AlSI (space group Pmn21) by PET-OMat-S+D3(BJ) (machine-learned potential) -> compression modulus 18 GPa
V2CGe (space group R3m) by SevenNet-l3i5 (machine-learned potential) -> compression modulus 156 GPa; vs lab value: V2CGe (MAX phase, P63/mmc): bulk modulus 165 GPa
rhombohedral IrPt3Ni3 (space group R-3) by PBEsol -> compression modulus 267 GPa
rhombohedral Ta2GaC (space group R3m) by SevenNet-0 (machine-learned potential) -> compression modulus 174 GPa